{"compound": "bare W(110) surface", "system": "surface W atom (bonded to H and 10 W, and to S of the adsorbate; 0.1 Å above the adsorbate-free surface's top heavy atom) beside reacted MeSH (split into CH3S (on W) and H (on W)), adsorbed at a surface density of 0.88 × 10¹⁴ per cm²", "method": "r2SCAN on r2SCAN+rVV10 geometries", "remark": "other products may be lower", "Bader charge of W (ground state) [e]": 0.31, "Bader charge of W (with the core hole, counting its charge) [e]": -0.27}